Calculated properties

When Ga substituting for Sn (site 2 of 3) in MgLa2Sn8 in Cmmm (1 in 24) is calculated with LDA (remark: doubtful: it includes the strain energy of another functional's geometry), the substitution energy E_sub is 0.1 eV.
When hafnium replacing titanium (Hf_Ti) (next to 1 Ru) in Ti₄TaRu in C2/m (substituted fraction x = 1/24) is calculated with rev-vdW-DF2 (remark: doubtful: it includes the strain energy of another functional's geometry), the substitution energy E_sub is 0.3 eV.
We ran HSE06 on mercury replacing zinc (Hg_Zn) (site 2 of 2) in Cd₂Zn₃S₅ in C2 (substituted fraction x = 1/9) (remark: doubtful: it includes the strain energy of another functional's geometry) and found that its substitution energy E_sub is 1.5 eV.
We ran SevenNet-0 (machine-learned potential) on sodium replacing tantalum (Na_Ta) in B-tantalum pentoxide (substituted fraction x = 1/8) and found that its substitution energy E_sub is 10.8 eV.
When O substituting for N in Zr4PN2 in Cmcm (1 in 8) is calculated with PBEsol, the substitution energy E_sub is -1.4 eV.
We ran HSE06 on palladium replacing indium (Pd_In) in Ti₂InN in P6₃/mmc (substituted fraction x = 1/8) and found that its substitution energy E_sub is -0.9 eV.
When gallium replacing boron (Ga_B) in nickel monoboride in C2/c (substituted fraction x = 1/16) is calculated with r2SCAN, the substitution energy E_sub is 1.9 eV.
When chlorine replacing selenium (Cl_Se) (site 1 of 4) in MgCd₃Se₂Te₂ in P3m1 (substituted fraction x = 1/12) is calculated with PBEsol (remark: doubtful), the substitution energy E_sub is 0.5 eV.
We ran optB88-vdW on bismuth replacing tellurium (Bi_Te) (site 4 of 5) in Pt₅S₂Se₃Te₅ in P3m1 (substituted fraction x = 1/15) (remark: doubtful: it includes the strain energy of another functional's geometry) and found that its substitution energy E_sub is 0.0 eV.
We ran r2SCAN+SOC on yttrium replacing scandium (Y_Sc) in rock-salt scandium nitride (substituted fraction x = 1/27) and found that its substitution energy E_sub is 1.0 eV.
We ran r2SCAN+D3(BJ) on Sb substituting for S in GaS in R-3m (1 in 26) and found that its substitution energy E_sub is 2.8 eV.
When fluorine replacing oxygen (F_O) in Sr₂ScRuO₆ in R3̄ (substituted fraction x = 1/18) is calculated with r2SCAN (remark: not the ground state; doubtful: two programs disagree under PBEsol), the substitution energy E_sub is -1.3 eV.
When phosphorus replacing selenium (P_Se) in RbPt₂Se₃ in R3̄m (substituted fraction x = 1/12) is calculated with vdW-DF-C09 (remark: doubtful: it includes the strain energy of another functional's geometry), the substitution energy E_sub is 0.7 eV.
We ran vdW-DF3-opt2 on Pb substituting for Mg in MgPt2 in I41/amd (1 in 8) (remark: doubtful: it includes the strain energy of another functional's geometry) and found that its substitution energy E_sub is 1.9 eV.
When phosphorus replacing tellurium (P_Te) (6-fold site) in arsenic telluride in P1̄ (substituted fraction x = 1/21) is calculated with r2SCAN+D3(BJ), the substitution energy E_sub is 0.8 eV.
When gold replacing chromium (Au_Cr) (4-fold site) in Cr₂₃C₆ in Fm3̄m (substituted fraction x = 1/23) is calculated with HSE06, the substitution energy E_sub is 0.0 eV.
When indium replacing silicon (In_Si) (10-fold site) in pentatantalum trisilicide in Fmmm (substituted fraction x = 1/12) is calculated with optB86b-vdW (remark: doubtful: it includes the strain energy of another functional's geometry), the substitution energy E_sub is 1.9 eV.
We ran HSE06 on silver replacing zinc (Ag_Zn) in Sc₄Ir₂PdZn in R3̄m (substituted fraction x = 1/4) (remark: doubtful) and found that its substitution energy E_sub is 0.3 eV.
We ran PET-OMat-S (machine-learned potential) on aluminum replacing tin (Al_Sn) (12-fold site) in ZrTi₆Sn₄ in C2/m (substituted fraction x = 1/12) and found that its substitution energy E_sub is 0.5 eV.
When phosphorus replacing tellurium (P_Te) (site 1 of 3) in Sn₅Te₆ in C2/m (substituted fraction x = 1/18) is calculated with rVV10, the substitution energy E_sub is 1.0 eV.
When tin replacing copper (Sn_Cu) in anti-ReO3 copper nitride (substituted fraction x = 1/24) is calculated with LDA (remark: doubtful: it includes the strain energy of another functional's geometry), the substitution energy E_sub is 0.7 eV.
When Pb substituting for Al (next to 4 Co and 4 Fe) in Fe3CoAl4 in P4/mmm (1 in 16) is calculated with MACE-MPA-0 (machine-learned potential), the substitution energy E_sub is 3.4 eV.
When niobium replacing chromium (Nb_Cr) in A15 trichromium silicide (substituted fraction x = 1/24) is calculated with HSE06, the substitution energy E_sub is -0.5 eV.
When antimony replacing iron (Sb_Fe) in tetragonal diiron boride (substituted fraction x = 1/16) is calculated with r2SCAN+rVV10, the substitution energy E_sub is 3.5 eV.